MgY2Pd3Al4 [P-4m2, no. 115], neutral vacancy on the Pd sublattice (V_Pd) (8-fold site), 40-atom cell, from the pure elements by LAK (remark: doubtful: it includes the strain energy of another functional's geometry) -> formation energy 2.8 eV
ordered PtSe1.2Te0.8 [P-1, no. 2], neutral vacancy on the Pt sublattice (V_Pt) (next to 6 Te), 30-atom cell, from the pure elements by LDA (remark: doubtful: it includes the strain energy of another functional's geometry) -> formation energy 2.3 eV